DFT results

[Zr(OH)$_3$(H$_2$O)$_3$]+ (solvent: water), distorted octahedral, singlet / ωB97M-V/SMD//B3LYP-D4 with no outer waters / lowest Wiberg index between zirconium and a hydroxo ligand: 0.90 / largest Zr–O(hydroxo) Wiberg bond index: 0.91 / Zr–OH2 Wiberg bond index: 0.30